crystal, symmetry, theory, G_Hill [GPa], E_Hill [GPa], highest zone-center phonon frequency of the computed cell [cm-1], Voigt-Reuss-Hill Poisson ratio ν_VRH, polycrystalline longitudinal elastic wave velocity vl [km/s], polycrystalline transverse sound velocity [km/s]
Al2B5N8Sc, "Cm, no. 8", PET-OMat-S (machine-learned potential), 114.8, 297.8, 973.7, 0.297, 10.78, 5.786